Calculated properties

| crystal | space group | theory | remark | me* [m0] |
|---|---|---|---|---|
| ZnOsCs2C6N6 | Fm-3m | DFT (PBEsol) | doubtful | 1.72 |
| PtLi2Rb2O4 | C2/m | DFT (PBEsol) | - | 3.07 |